DFT results

Task: estimate the PET-OMat-S+D3(BJ) (machine-learned potential) result for Ga2AlBN4 (P-42m).
Answer: elastic stiffness coefficient c44 183.7 GPa, Voigt-Reuss-Hill Poisson ratio ν_VRH 0.234, empirical-model Hv 21.33 GPa, polycrystalline longitudinal sound velocity 9.001 km/s, transverse elastic wave velocity in the polycrystal 5.303 km/s and Debye temperature derived from elastic moduli 822.1 K

Task: estimate the PET-OMAD-S (machine-learned potential) result for InGa2AlP4 (No. 111).
Answer: elastic stiffness coefficient c44 50.75 GPa, Voigt-Reuss-Hill Poisson ratio ν_VRH 0.284, empirical-model Hv 5.791 GPa, polycrystalline longitudinal sound velocity 5.692 km/s, transverse elastic wave velocity in the polycrystal 3.127 km/s and Debye temperature derived from elastic moduli 373.6 K